Simulation summary

Task: estimate the r²SCAN result for Co₅TaSc₂B₂ (space group P4/mbm, no. 127).
Answer: D(EF) with spin-orbit interaction 0.31 per eV per atom and E_coh with spin-orbit coupling 5.53 eV per atom